Computed values

CaYZn4 [Immm] | r2SCAN+SOC | atomic volume 20.5 A^3/atom
cinnabar-type HgSe, biaxially strained by +1.5% in the (11-20) plane | DFT-LDA | theoretical Eg^dir 0.470 eV; vs observed: unstrained HgSe (F-43m): band gap 0.0 eV (zero-gap material)